First-principles data

Sc$_{2}$HfTiIr$_{4}$(110) surface (I4/mmm) by RPBE → *CO adsorption energy ΔE from RPBE -1.68 eV
Ni$_{2}$Pd$_{4}$Cu$_{3}$In$_{3}$(116) surface (I4/mmm) by RPBE → *CO adsorption energy ΔE from RPBE -1.53 eV
Ru$_{3}$Be(0001) surface (P6$_{3}$/mmc), slab: large by RPBE → *CO adsorption energy ΔE from RPBE -1.90 eV
Ni$_{2}$Te(001) surface (P4/nmm) by RPBE → *CO adsorption energy ΔE from RPBE -1.18 eV
ZnHf$_{4}$S$_{8}$(100) surface (F$\bar{4}$3m) by RPBE → *CO adsorption energy ΔE from RPBE -0.35 eV
Nb$_{4}$N$_{5}$(001) surface (I$\bar{4}$m2), slab: large by RPBE → *CO adsorption energy ΔE from RPBE -0.09 eV
SnSbTe$_{3}$(001) surface (P2$_{1}$/m) by RPBE → *CO adsorption energy ΔE from RPBE -0.01 eV, *COOH adsorption energy ΔE from RPBE 0.68 eV, E$_{ads}$(CO) − E$_{ads}$(COOH) (RPBE) -0.68 eV
RhAlSb(111) surface (F$\bar{4}$3m) by RPBE → *CO adsorption energy ΔE from RPBE -1.56 eV
Sc4Zr3WN8 (R-3m), (01-12) surface by RPBE → *CO adsorption energy ΔE from RPBE -1.62 eV
Ru$_{3}$Al(0001) surface (P6$_{3}$/mmc), slab: large by RPBE → *CO adsorption energy ΔE from RPBE -1.82 eV
Zr$_{3}$Ir$_{2}$C$_{2}$(0001) surface (R$\bar{3}$m), slab: large by RPBE → *CO adsorption energy ΔE from RPBE -1.43 eV
NiPd$_{2}$Si$_{3}$(100) surface (P2$_{1}$/c) by RPBE → *CO adsorption energy ΔE from RPBE -0.36 eV